hybrid DFT (HSE06) run on Hg2Cd3S4Se in R3m, +3% biaxial strain in the (0001) plane, other dimensions held finished: calculated bandgap = 0.70 eV
TM run on Pd2In3 in P-3m1, under biaxial strain of -2.4% in the (0001) plane, other dimensions fixed finished: calculated bandgap = 0.00 eV
hybrid DFT (HSE06) run on Cs6OTe2 in P-3m1 finished: calculated bandgap = 2.61 eV
hybrid DFT (HSE06) run on primitive-mixed CuAu copper zinc tin sulphide, -1.2% isotropic strain within the (001) plane finished: calculated bandgap = 1.17 eV
hybrid DFT (HSE06) run on V3Co2Ir in C2/m finished: calculated bandgap = 0.00 eV
HISS run on MoS2 in R-3m, on the lattice of HfS2 finished: calculated bandgap = 0.00 eV
hybrid DFT (HSE06) run on KAsTe2 in R3m finished: calculated bandgap = 1.18 eV
DFT (LDA) run on Pb7Si in P-43m finished: calculated bandgap = 0.00 eV
HSEsol+SOC run on BaAgAl2Si in Imm2 finished: calculated bandgap = 0.00 eV
DFT (r2SCAN) run on cubic columbium carbide, uniaxial strain ε = +2.25% along [111] finished: calculated bandgap = 0.00 eV; vs experiment: unstrained NbC (NaCl type, Fm-3m): band gap = 0 eV (a metal, no gap)
hybrid DFT (HSE06) run on Nb2Pd in C2/m finished: calculated bandgap = 0.00 eV
DD-r2SCANH run on HfSnO4 in P2/c finished: calculated bandgap = 6.50 eV